First-principles data

Within SevenNet-l3i5 (machine-learned potential), In4Co [I4/m] (on the lattice of Mg4Co) (remark: without LO-TO splitting) is found to have a top zone-centre optical mode of 241 cm^-1.
MnRh [Pm-3m] (+0.8% biaxial strain in the (110) plane) was studied in r2SCAN (remark: without LO-TO splitting), where its top zone-centre optical mode equals 234 cm^-1.
In<sub>3</sub>Hg<sub>2</sub>Na<sub>3</sub>Te<sub>8</sub> [P-4] was studied in MACE-MPA-0 (machine-learned potential) (remark: without LO-TO splitting), where its top zone-centre optical mode equals 178 cm^-1.
ordered SnS<sub>0.2</sub>Se<sub>0.6</sub>Te<sub>0.2</sub> [R3m] (+1.5% strain applied along the [0001] axis) was studied in SevenNet-l3i5 (machine-learned potential) (remark: without LO-TO splitting), where its top zone-centre optical mode equals 201 cm^-1.
NaRuPb2O6 [R3] was studied in PBEsol (remark: without LO-TO splitting), where its top zone-centre optical mode equals 604 cm^-1.
In4AlGaN6 [Pm] was studied in GFN1-xTB (tight binding) (remark: without LO-TO splitting), where its top zone-centre optical mode equals 482 cm^-1.
Within HSE06, SnNiF<sub>6</sub> [R-3] (-3% strain applied along the [0001] axis) (remark: without LO-TO splitting) is found to have a top zone-centre optical mode of 641 cm^-1.
PbBePAs [I2<sub>1</sub>2<sub>1</sub>2<sub>1</sub>] was studied in PBEsol (remark: without LO-TO splitting), where its top zone-centre optical mode equals 564 cm^-1.